rev-vdW-DF2//r2SCAN+rVV10 run on tBuCOOH adsorbed on amorphous SiO2 with 4.1 F per nm², adsorbed as the whole molecule, 0.69 per square nanometre (remark: not checked against measurements; one small patch, and a learned potential made the glass; the surface is metastable, as it has a lower form) finished: adsorption energy (negative if bound) = -0.54 eV